Computed values

an extra Al atom in hydrogenated amorphous silicon carbonitride (SiCN:H) with 39% H, mean over cells' lowest sites / r2SCAN+rVV10 on r2SCAN geometries (remark: not checked against measurements; the glass is a bond-switching model; charge or spin leaves the guest in some cells) / (0/+) thermodynamic transition level above the valence band edge: 2.41 eV
C_P in free-standing monolayer phosphorene / hybrid DFT (HSE06) (remark: such values missed their lab check) / (-/0) thermodynamic transition level above the valence band edge: 1.01 eV / (-/0) thermodynamic transition level below the conduction band edge: 0.59 eV / (0/-1) transition level referenced to vacuum: -4.45 eV
α-Si3N4 [P31c], Mg on Si's site, on the 6c site with 4 N neighbours at a mean 1.73 Å / DD-RSH-CAM / (-/0) thermodynamic transition level above the valence band edge: 1.46 eV / (-/0) thermodynamic transition level below the conduction band edge: 5.79 eV / (2-/-) thermodynamic transition level above the valence band edge: 2.23 eV / (2-/-) thermodynamic transition level below the conduction band edge: 5.02 eV
single N-for-O substitution in an amorphous oxide with cation composition In:Ga:Zn = 2:3:1, O site, original bond lengths 1.98 Å (Ga) and 2.14, 2.20, 2.28 Å (In) / hybrid DFT (HSE06) (remark: a learned potential made the glass; not checked against measurements, and a related check on crystals missed; one site in one model) / (-/+) thermodynamic transition level above the valence band edge: 1.64 eV
an extra Na atom in organosilicate glass (SiCOH) with one methyl group to each Si, mean over cells' lowest sites / HSE06 on r2SCAN geometries (remark: not checked against measurements; the glass is a bond-switching model) / (0/+) thermodynamic transition level above the valence band edge: 5.80 eV
baddeleyite-type HfO2, Cu at the Hf position / hybrid DFT (HSE06) (remark: less sure for a partly filled d or f shell; the host's gap may be too narrow; this method missed its lab check) / (-/+) thermodynamic transition level above the valence band edge: 0.94 eV / (-/+) thermodynamic transition level below the conduction band edge: 4.74 eV / (2-/-) thermodynamic transition level above the valence band edge: 1.49 eV / (2-/-) thermodynamic transition level below the conduction band edge: 4.19 eV / (3-/2-) thermodynamic transition level above the valence band edge: 4.39 eV / (3-/2-) thermodynamic transition level below the conduction band edge: 1.30 eV
CuAu-I ordered InGaAs2 [P-4m2], Si on In's site next to interstitial H, an ordered alloy, in its lowest form at each charge / DD-r2SCAN (remark: the pair may not be bound; not checked against measurements) / (0/2+) thermodynamic transition level above the valence band edge: 0.29 eV / shift per unit pressure of the (+2/0) defect level measured from the valence band edge, ET − EV: -47 meV/GPa / d(EC − ET)/dp, +2/0 level: 146 meV/GPa
zinc blende InP, Ca at the In position / r2SCAN+rVV10 with HSE06 band edges (remark: may be too deep; only probably shallow; this method missed its lab check) / (-/0) thermodynamic transition level above the valence band edge: 0.09 eV / (-/0) thermodynamic transition level below the conduction band edge: 1.33 eV
rutile SnO2 [P4_2/mnm, no. 136], Cl interstitial / DD-RSH-CAM (remark: a lower state may be missing; the host's gap may be too wide; this method missed its lab check) / (+/3+) thermodynamic transition level above the valence band edge: 1.87 eV / (+/3+) thermodynamic transition level below the conduction band edge: 2.27 eV
N-doped amorphous In-Ga-O (one N_O, In:Ga = 1:1), O site originally coordinated by Ga (1.83 Å) and two In (2.11 and 2.16 Å) / hybrid DFT (HSE06) (remark: a learned potential made the glass; not checked against measurements, and a related check on crystals missed; one site in one model) / (-/+) thermodynamic transition level above the valence band edge: 1.77 eV
Pb2ZrTiO6 [R3m, no. 160], Ru at the Ti position / hybrid DFT (HSE06) (remark: less sure for a partly filled d or f shell; a charge may not be stable; the host's gap is unsure) / (2+/3+) thermodynamic transition level above the valence band edge: 0.02 eV / (2+/3+) thermodynamic transition level below the conduction band edge: 3.91 eV / (+/2+) thermodynamic transition level above the valence band edge: 0.13 eV / (+/2+) thermodynamic transition level below the conduction band edge: 3.80 eV
3R-MoS2 [R3m, no. 160], F interstitial / DD-RSH-CAM (remark: a lower state may be missing; this method missed its lab check) / (-/+) thermodynamic transition level above the valence band edge: 0.42 eV / (-/+) thermodynamic transition level below the conduction band edge: 0.96 eV